With GAM, we obtain for HfPtCuZn [F4̄3m, #216] a density of states within about 0.2 eV of the Fermi level of 0.588 states/eV per atom and a mean Fermi velocity of 4.519 10⁵ m/s.

Calculations on HfZrSnTe₆ [P312, #149] with rVV10 yield a bulk modulus of 31 GPa.

With PBEsol+SOC, we obtain for Ba₃Fe₂PbO₉ [P3̄m1, #164] (remark: not the ground state) a net magnetic moment of 0.49 μB per atom.

With DFT (PBEsol), we obtain for NaAg₂ScCl₆ [R3̄, #148] a computed band gap of 2.79 eV.

Calculations on Ge2N2O [Cmc21] (+0.8% biaxial strain in the (001) plane) with DFT (r2SCAN) yield a static dielectric constant of 7.1.

Calculations on TiCrSn₂O₈ [Immm, #71] with DFT (r2SCAN) yield a volume of 11.0 Å³ per atom.

With r²SCAN+D4, we obtain for Sr2CdI6 [P-31m] a volume of 43.5 Å³ per atom.

With PET-OMAD-S (machine-learned potential), we obtain for B5N3AsP [Amm2] (remark: doubtful: the cell and its end members may not have kept one structure) an energy of mixing from B5N3P2 and B5N3As2 in the Cm structure of 17.43 meV/atom.

With PET-MAD-S 1.6 (machine-learned potential), we obtain for ZrWSn₂S₈ [C2/m, #12] a formation energy of -0.84 eV per atom.

Calculations on Hf₃Pt₂SSe₉ [P3m1, #156] (+1% uniaxial deformation along [11̄00]) with rVV10 yield an energy relative to the unstrained cell of 0.816 meV/atom and a uniaxial stress, positive in tension of 1.083 GPa.

With DFT (LDA), we obtain for Cu₂ZnSiS₂Se₂ [Fmm2, #42] (remark: without LO-TO splitting) a highest zone-center phonon frequency of 461 cm⁻¹.

Calculations on MgHgSn₂P₄ [I4̄, #82] with DFT (LDA) yield a volume of 24.6 Å³ per atom.

With LAK, we obtain for FeGa₂Se₄ [P4̄2m, #111] (remark: not the ground state) a net magnetic moment of 0.57 μB per atom.

With TM, we obtain for In₃BN₂P₂ [P4̄m2, #115] (-1.5% equibiaxial strain in (001)) a density of states within about 0.2 eV of the Fermi level of 0.140 states/eV per atom, an energy relative to the unstrained cell of 3.787 meV/atom and a mean in-plane stress, positive in tension of -2.215 GPa.

With r²SCAN+SOC, we obtain for Sn₃Si₄C₃ [R3m, #160] (+2% equibiaxial strain in (0001)) a mean in-plane stress, positive in tension of 3.554 GPa.

Calculations on LaPt₃Ga₄ [P4/mmm, #123] with PET-OMAD-S (machine-learned potential) yield a formation energy of -0.79 eV per atom.